Calculated properties

MACE-MPA-0 (machine-learned potential) predicts that monoclinic RhCo3Mg2Ca4 in C2 has a bulk modulus B of 40 GPa. PBEsol gives the (001) surface of AgBO2 in C2/c (11.4 Å film) an ionisation energy of 6.37 eV. r²SCAN+D3(BJ) gives tetragonal AgAuPdSc(100) surface in I-4m2 (t_film = 4.0 Å) a calculated energy gap of 0.00 eV. r²SCAN gives hexagonal CrHfP(10-10) surface in P-62m (t_film = 22.7 Å) a total magnetic moment per atom of 0.22 μB/atom. r²SCAN gives As substituting for S in Zn4S2SeTe in P-4m2 (1 in 8) an a of 3.977 Å, a c lattice constant of 11.43 Å, a ⟨d⟩ from the doped site to its 4 NNs of 2.385 Å and a per-atom volume change ΔV/V0 of 0.626 %. TM predicts that a (001)-oriented film of Pd2Ta (≈12 Å thick, Pd → Pt substitution at the outermost Pd sites) has a DOS within ~0.2 eV of EF of 0.739 states/eV per atom. MS-B86bl gives neutral Al_{Ge} in tetragonal AlFe2Ge in P4/mmm (32-atom simulation cell) (remark: doubtful) a net μ_spin per cell of 2.711 Bohr magnetons. HSE06 gives tetragonal Ga2PtRhCa in P4/nmm a calculated energy gap of 0.00 eV. HSE06 predicts that a neutral F interstitial in Ag2TeS in Pc (32-atom cell) has a calculated maximum bandgap in the neighbourhood of the Fermi energy of 0.683 eV and a calculated E_LUMO − E_HOMO of 0.000 eV. r²SCAN+rVV10 predicts that tetragonal Mn2Sc2CSi2(100) surface in I4/mmm (t_film = 3.8 Å) (remark: doubtful: it includes the strain energy of another functional's geometry) has a specific surface energy of 1.72 J/m2. r²SCAN predicts that a (110)-oriented film of Pt3Ru (≈10-Å-thick layer, film plane {100} in the underlying cubic frame, outermost Pt exchanged for Pd) has a total magnetic moment per atom of 0.22 μB/atom. r²SCAN predicts that Mg substituting for Co in Ta2Co in I4/mcm (1 in 8) has a ΔE_sub of 3.05 eV.